At the HSE06 on r2SCAN geometries level, a Zn atom (neighbours O at 1.90, 1.94 and 1.98 Å; nearest metal In at 2.93 Å; 2.08 Å from the defect) at an O vacancy (charge +1; the missing O was bonded to 1 Ga and 3 Zn; nearest metals Ga at 1.9 Å, Zn at 2.1 Å, Zn at 2.8 Å, Zn at 3.1 Å and Ga at 3.3 Å) in amorphous phase of InGaZnO4 (3 K/ps quench) (remark: a learned potential made the glass; it may ionize in a larger cell; this form is never the stable one in HSE06) shows a net s spin on the atom (in its PAW sphere) of 0.009 electrons, a net p spin on the atom (in its PAW sphere) of 0.010 electrons and a net d spin on the atom (in its PAW sphere) of 0.007 electrons.